Computed values

CuAl2 intermetallic (space group No. 140), Bi_Cu center, rich limits set by the pure elements or spontaneous vacancies, ignoring other compounds | RPBE on r2SCAN geometries (remark: not checked against measurements) | defect formation energy of dissolved Bi, Cu-rich chemical potentials, bulk Bi reference 3.05 eV | defect formation energy of dissolved Bi, Al-rich chemical potentials, bulk Bi reference 2.60 eV
additional sodium atom in the amorphous W39Si23N38 matrix, relaxed from the largest voids, mean over sites | RPBE on r2SCAN geometries (remark: not checked against measurements; a learned potential made the glass; the glass settled further at some sites) | solution energy with bulk sodium as the reference state -0.07 eV
an extra Y atom in amorphous AlN, charge +3, Fermi level at mid-gap, mean over cells' lowest sites | r2SCAN meta-GGA (remark: not checked against measurements; a learned potential made the glass) | solution energy with bulk yttrium as the reference state 0.30 eV | solution energy with a gas-phase Y atom as reference -3.81 eV
interstitial yttrium impurity in amorphous hydrogenated carbon (a-C:H, 36% H), charge +2, Fermi level at mid-gap, mean over cells' lowest sites | HSE06 on r2SCAN geometries (remark: not checked against measurements; the glass is a bond-switching model; charge or spin leaves the guest in some cells; the glass settled further in some cells) | solution energy with a gas-phase Y atom as reference -2.02 eV